With PBE0-D3(BJ)//ωB97X-D3(BJ), we obtain for the pre-abstraction complex for Ga(C2H5)3 + CF3 → Ga(CH3CH)(C2H5)2 + CHF3 (gas phase) (multiplicity: doublet) (remark: not checked against measurements) an enthalpy relative to the separated reactants at 298 K of -65.6 kJ mol⁻¹.